We ran r2SCAN meta-GGA on La2HfO5 (space group C2/c) and found that its highest polar longitudinal optical phonon frequency is 630 cm⁻¹.
We ran r2SCAN meta-GGA on ilmenite-type magnesium metasilicate (absolute temperature 600 K) and found that its median phonon mean free path for heat conduction is 16 nm, its thermal-conductivity-weighted median phonon group velocity is 5.5 km s⁻¹ and its median τ of heat-carrying phonons is 2.5 ps.